DFT results

Ta4Se5S3 (Cm) was studied in DFT (LDA) (remark: doubtful: it includes the strain energy of another functional's geometry), where its energy of mixing ΔE_mix (reference states: TaSe2 and TaS2, both in space group R-3m) equals -0.461 meV per atom.